Computed values

rev-vdW-DF2 predicts that the dissociation of adsorbed SiH₂Cl into adsorbed SiH₂ and Cl on Mo(111) (remark: this method missed its lab check; no saddle was found on the path) has a top of the proposed energy profile, referenced to the adsorbed reactant of 0.00 eV.